Crystal	System	Method	Remark	Result
rutile-structured TiO2	(111) film at +1% biaxial strain, space group C2, the ideal rutile cell's axes a ≤ b, single domain at 0 K and fixed strain	PBEsol	the same calculation in r2SCAN+rVV10 missed its lab check; undoped rutile TiO2 comes out much too soft	cross-plane relative permittivity ε_r from the D–E chord between ±1 MV/cm 363; electric-field-induced polarisation normal to the film plane at 1 MV/cm 32.07 μC/cm²; out-of-plane W_st at 1 MV/cm 12.40 J/cm³
RP-structured Sr2TiO4	(001) film clamped to the lattice of SrVO3, space group I4/mmm, the ideal Ruddlesden-Popper cell's axes a ≤ b, single domain at 0 K and fixed strain	LDA	the same calculation in r2SCAN+rVV10 missed its lab check	cross-plane relative permittivity ε_r from the D–E chord between ±1 MV/cm 20.7; electric-field-induced polarisation normal to the film plane at 1 MV/cm 1.74 μC/cm²; out-of-plane W_st at 1 MV/cm 0.87 J/cm³
rutile-structured TiO2	(001) epi film, 25% of full strain to RhO2, SG P42/mnm, ideal rutile axes a ≤ b, single domain, 0 K, const. strain	LDA	the same calculation in r2SCAN+rVV10 missed its lab check; undoped rutile TiO2 comes out much too soft	cross-plane relative permittivity ε_r from the D–E chord between ±1 MV/cm 240; electric-field-induced polarisation normal to the film plane at 1 MV/cm 21.18 μC/cm²; out-of-plane W_st at 1 MV/cm 9.81 J/cm³
perovskite SrTiO3 with 1 Zr for Ti in 4 formula units	(110) film at -2% biaxial strain, space group P1, pseudocubic axes a ≤ b, single domain at 0 K and fixed strain	LDA	the same calculation in r2SCAN+rVV10 missed its lab check; for one orientation of the dopants; seems to include a switch that may be irreversible; the cell is polar, so this may be a frozen ferroelectric's response; omits the quantum motion that keeps real SrTiO3 non-polar	cross-plane relative permittivity ε_r from the D–E chord between ±1 MV/cm 198; out-of-plane induced polarization at 1 MV/cm (stiffer sense) 6.22 μC/cm²; stored energy density at an out-of-plane field of 1 MV/cm in the stiffer direction 2.89 J/cm³